Relaxed structures from a DFT study of the etch step SOCl2(g) → Cl (on 1 Si) + SOCl (on 1 Si) (SOCl2 breaking its S-Cl bond) on bare Si(111), with adatoms and rest atoms (2×2)

They can include metastable forms and reference structures, such as a clean host or a free molecule. Learned potentials proposed many of the starting structures, and made any amorphous part.

A slab (Cl2H12OSSi75), relaxed in r2SCAN+rVV10 with the first 36 atoms held:
91
Lattice="13.3149 0 0 -6.6574 11.531 0 0 0 27.5" pbc="T T F"
H 2.221 0.004 6
H 8.894 0.004 6.002
H 5.542 1.939 6.002
H 12.199 1.91 6.002
H 2.236 3.848 6.002
H 8.879 3.847 6
H -1.115 5.782 6.002
H 5.541 5.754 6.002
H -4.421 7.691 6.002
H 2.221 7.691 6
H -1.116 9.598 6.002
H 5.543 9.626 6.002
Si 2.219 0 7.497
Si 8.877 0 7.497
Si -1.11 1.922 7.497
Si 5.548 1.922 7.497
Si 2.219 3.844 7.497
Si 8.877 3.844 7.497
Si -1.11 5.766 7.497
Si 5.548 5.766 7.497
Si -4.438 7.687 7.497
Si 2.219 7.687 7.497
Si -1.11 9.609 7.497
Si 5.548 9.609 7.497
Si 0 0 8.282
Si 6.657 0 8.282
Si 3.329 1.922 8.282
Si 9.986 1.922 8.282
Si 0 3.844 8.282
Si 6.657 3.844 8.282
Si -3.329 5.766 8.282
Si 3.329 5.766 8.282
Si 0 7.687 8.282
Si 6.657 7.687 8.282
Si -3.329 9.609 8.282
Si 3.329 9.609 8.282
Si 0.066 0.001 10.625
Si 3.299 1.867 10.626
Si 9.952 1.984 10.628
Si 6.73 3.846 10.628
Si 9.951 5.706 10.627
Si 3.294 5.828 10.627
Si 0.071 7.69 10.627
Si 3.293 9.549 10.628
Si -3.358 9.665 10.626
Si 6.667 0.002 10.662
Si -0.005 3.856 10.661
Si 6.654 7.68 10.661
Si 11.093 0.001 11.074
Si 4.441 3.848 11.075
Si -2.216 7.683 11.078
Si 4.461 0 11.5
Si 1.099 1.946 11.491
Si 7.76 1.911 11.522
Si -2.205 3.845 11.52
Si 1.104 5.756 11.52
Si 7.761 5.78 11.523
Si 4.454 7.689 11.521
Si 1.102 9.624 11.522
Si 7.757 9.589 11.494
Si 11.09 0.003 13.342
Si 4.449 3.853 13.342
Si -2.213 7.689 13.344
Si 4.377 0.002 13.893
Si 1.144 1.873 13.884
Si 7.845 2.051 13.928
Si 10.949 3.856 13.925
Si 7.841 5.645 13.928
Si 1.178 5.9 13.925
Si 4.291 7.686 13.927
Si 1.185 9.488 13.928
Si -5.515 9.665 13.883
Si 8.983 0.003 14.458
Si 12.132 1.836 14.461
Si 5.506 2.031 14.471
Si 2.338 3.868 14.461
Si 5.498 5.678 14.461
Si -1.162 5.863 14.464
Si -4.32 7.678 14.474
Si -1.153 9.503 14.476
Si 5.478 9.702 14.467
Si 2.217 0.003 14.758
Si 8.878 3.849 15.039
Si 2.219 7.691 15.039
Si 11.094 0.001 15.748
Si 4.444 3.848 15.749
Si -2.223 7.687 15.755
O -4.9 9.664 17.186
S -4.712 11.096 17.377
Cl -2.609 11.488 17.57
Cl -5.189 11.257 19.594

A slab (Cl2H12OSSi75), relaxed in r2SCAN+rVV10 with the first 36 atoms held:
91
Lattice="13.3149 0 0 -6.6574 11.531 0 0 0 27.5" pbc="T T F"
H 2.221 0.004 6
H 8.894 0.004 6.002
H 5.542 1.939 6.002
H 12.199 1.91 6.002
H 2.236 3.848 6.002
H 8.879 3.847 6
H -1.115 5.782 6.002
H 5.541 5.754 6.002
H -4.421 7.691 6.002
H 2.221 7.691 6
H -1.116 9.598 6.002
H 5.543 9.626 6.002
Si 2.219 0 7.497
Si 8.877 0 7.497
Si -1.11 1.922 7.497
Si 5.548 1.922 7.497
Si 2.219 3.844 7.497
Si 8.877 3.844 7.497
Si -1.11 5.766 7.497
Si 5.548 5.766 7.497
Si -4.438 7.687 7.497
Si 2.219 7.687 7.497
Si -1.11 9.609 7.497
Si 5.548 9.609 7.497
Si 0 0 8.282
Si 6.657 0 8.282
Si 3.329 1.922 8.282
Si 9.986 1.922 8.282
Si 0 3.844 8.282
Si 6.657 3.844 8.282
Si -3.329 5.766 8.282
Si 3.329 5.766 8.282
Si 0 7.687 8.282
Si 6.657 7.687 8.282
Si -3.329 9.609 8.282
Si 3.329 9.609 8.282
Si 0.054 0.002 10.614
Si 3.301 1.874 10.621
Si 9.952 1.986 10.622
Si 6.732 3.842 10.628
Si 9.956 5.699 10.632
Si 3.294 5.838 10.628
Si 0.081 7.694 10.629
Si 3.312 9.581 10.637
Si -3.36 9.657 10.623
Si -0.011 3.859 10.659
Si 6.646 7.677 10.664
Si 0.021 11.529 10.666
Si 11.106 0.038 11.141
Si 4.442 3.856 11.068
Si -2.209 7.68 11.072
Si 1.097 1.939 11.457
Si 7.763 1.911 11.528
Si -2.207 3.836 11.532
Si 1.104 5.754 11.522
Si 7.762 5.78 11.52
Si 4.446 7.7 11.531
Si 1.116 9.622 11.535
Si 7.753 9.594 11.478
Si -2.196 11.529 11.475
Si 4.461 3.857 13.337
Si -2.208 7.676 13.342
Si 4.416 11.498 13.388
Si 1.09 1.923 13.832
Si 7.866 2.016 13.93
Si 10.965 3.818 13.932
Si 7.839 5.622 13.926
Si 1.175 5.887 13.931
Si 4.285 7.68 13.937
Si 1.205 9.483 13.942
Si 7.736 9.606 13.871
Si -2.226 11.523 13.872
Si 5.524 2.04 14.463
Si 2.349 3.858 14.455
Si 5.498 5.677 14.456
Si -1.17 5.837 14.455
Si -4.316 7.654 14.462
Si -1.136 9.475 14.476
Si 5.424 9.696 14.502
Si 2.347 11.504 14.494
Si 2.199 0.004 14.571
Si -1.11 1.943 14.796
Si 8.881 3.832 15.03
Si 2.215 7.672 15.048
Si 4.441 3.842 15.742
Si -2.217 7.663 15.747
Si 11.111 0.023 15.83
O -0.503 2.62 16.356
Cl 2.172 0.033 16.663
S -0.805 1.999 17.787
Cl 10.73 2.848 18.334

A slab (Cl2H12OSSi75), relaxed in r2SCAN+rVV10 with the first 36 atoms held:
91
Lattice="13.3149 0 0 -6.6574 11.531 0 0 0 27.5" pbc="T T F"
H 2.221 0.004 6
H 8.894 0.004 6.002
H 5.542 1.939 6.002
H 12.199 1.91 6.002
H 2.236 3.848 6.002
H 8.879 3.847 6
H -1.115 5.782 6.002
H 5.541 5.754 6.002
H -4.421 7.691 6.002
H 2.221 7.691 6
H -1.116 9.598 6.002
H 5.543 9.626 6.002
Si 2.219 0 7.497
Si 8.877 0 7.497
Si -1.11 1.922 7.497
Si 5.548 1.922 7.497
Si 2.219 3.844 7.497
Si 8.877 3.844 7.497
Si -1.11 5.766 7.497
Si 5.548 5.766 7.497
Si -4.438 7.687 7.497
Si 2.219 7.687 7.497
Si -1.11 9.609 7.497
Si 5.548 9.609 7.497
Si 0 0 8.282
Si 6.657 0 8.282
Si 3.329 1.922 8.282
Si 9.986 1.922 8.282
Si 0 3.844 8.282
Si 6.657 3.844 8.282
Si -3.329 5.766 8.282
Si 3.329 5.766 8.282
Si 0 7.687 8.282
Si 6.657 7.687 8.282
Si -3.329 9.609 8.282
Si 3.329 9.609 8.282
Si 0.075 0.001 10.622
Si 3.293 1.843 10.618
Si 9.963 1.966 10.628
Si 6.729 3.836 10.613
Si 9.962 5.718 10.618
Si 3.326 5.77 10.643
Si 0.087 7.676 10.632
Si 3.295 9.529 10.63
Si -3.356 9.669 10.63
Si 0.017 3.856 10.67
Si 6.638 7.711 10.661
Si -0.007 11.515 10.661
Si 4.475 3.766 11.134
Si -2.202 7.691 11.073
Si 4.446 11.509 11.067
Si 7.755 5.795 11.443
Si 4.453 0.001 11.527
Si 1.1 1.934 11.508
Si 7.758 1.899 11.475
Si -2.199 3.848 11.489
Si 4.444 7.667 11.549
Si 1.105 9.62 11.527
Si 7.765 9.602 11.521
Si 1.123 5.751 11.556
Si 11.108 0.031 13.334
Si 4.212 4.224 13.301
Si -2.24 7.729 13.34
Si 7.729 5.808 13.814
Si 4.303 0.011 13.924
Si 1.198 1.831 13.897
Si 7.748 1.911 13.867
Si -2.224 3.884 13.897
Si 1.168 9.5 13.938
Si -5.49 9.782 13.927
Si 1.15 5.924 13.977
Si 4.282 7.757 13.965
Si 12.179 1.831 14.459
Si 2.276 3.894 14.479
Si 8.836 3.874 14.511
Si 5.434 5.751 14.488
Si -1.182 5.945 14.506
Si -4.344 7.749 14.456
Si -1.181 9.539 14.459
Si 5.494 9.747 14.467
Si 2.363 11.521 14.471
Si 5.609 1.75 14.949
Si 2.223 0.038 15.033
Si 2.204 7.724 15.067
Si 4.479 3.76 15.643
Si 11.12 0.027 15.742
Si -2.272 7.741 15.752
Cl 6.258 0.788 16.734
S 8.48 4.151 16.778
O 8.652 5.596 17.025
Cl 10.244 3.136 17.417

A slab (Cl2H12OSSi75), relaxed in r2SCAN+rVV10 with the first 36 atoms held:
91
Lattice="13.3149 0 0 -6.6574 11.531 0 0 0 27.5" pbc="T T F"
H 2.221 0.004 6
H 8.894 0.004 6.002
H 5.542 1.939 6.002
H 12.199 1.91 6.002
H 2.236 3.848 6.002
H 8.879 3.847 6
H -1.115 5.782 6.002
H 5.541 5.754 6.002
H -4.421 7.691 6.002
H 2.221 7.691 6
H -1.116 9.598 6.002
H 5.543 9.626 6.002
Si 2.219 0 7.497
Si 8.877 0 7.497
Si -1.11 1.922 7.497
Si 5.548 1.922 7.497
Si 2.219 3.844 7.497
Si 8.877 3.844 7.497
Si -1.11 5.766 7.497
Si 5.548 5.766 7.497
Si -4.438 7.687 7.497
Si 2.219 7.687 7.497
Si -1.11 9.609 7.497
Si 5.548 9.609 7.497
Si 0 0 8.282
Si 6.657 0 8.282
Si 3.329 1.922 8.282
Si 9.986 1.922 8.282
Si 0 3.844 8.282
Si 6.657 3.844 8.282
Si -3.329 5.766 8.282
Si 3.329 5.766 8.282
Si 0 7.687 8.282
Si 6.657 7.687 8.282
Si -3.329 9.609 8.282
Si 3.329 9.609 8.282
Si 0.06 0.008 10.626
Si 3.307 1.882 10.612
Si 9.942 1.986 10.632
Si 6.719 3.845 10.619
Si 9.943 5.704 10.632
Si 3.297 5.823 10.616
Si 0.075 7.682 10.632
Si 3.297 9.542 10.632
Si -3.352 9.667 10.626
Si 6.673 0.005 10.668
Si -0.001 3.858 10.664
Si 6.649 7.67 10.665
Si 11.086 0.002 11.074
Si 4.441 3.855 11.079
Si -2.215 7.681 11.074
Si 4.461 0.012 11.491
Si 1.109 1.946 11.487
Si 7.753 1.919 11.539
Si -2.202 3.843 11.517
Si 1.112 5.752 11.533
Si 7.755 5.771 11.539
Si 4.451 7.681 11.534
Si 1.102 9.621 11.524
Si 7.755 9.589 11.469
Si 4.441 3.849 13.31
Si -2.21 7.674 13.344
Si 4.422 11.527 13.344
Si 4.446 0.031 13.892
Si 1.134 1.943 13.886
Si 10.949 3.851 13.922
Si 7.804 5.623 13.95
Si 1.199 5.871 13.941
Si 4.3 7.646 13.944
Si 1.194 9.48 13.933
Si -5.547 9.608 13.863
Si 7.819 2.052 13.95
Si 8.971 0.008 14.464
Si 12.126 1.827 14.466
Si 5.479 2.107 14.532
Si 2.413 3.874 14.536
Si 5.46 5.612 14.524
Si -1.147 5.851 14.455
Si -4.317 7.641 14.472
Si -1.148 9.492 14.474
Si 5.45 9.689 14.47
Si -4.44 11.529 14.598
Si 8.886 3.842 15.041
Si 2.221 7.68 15.041
Si 11.085 0.001 15.752
Si -2.212 7.675 15.752
Si 4.456 3.85 15.903
Cl -4.467 11.504 16.675
Cl 6.694 3.74 18.031
S 4.562 3.654 18.212
O 4.133 2.276 18.502
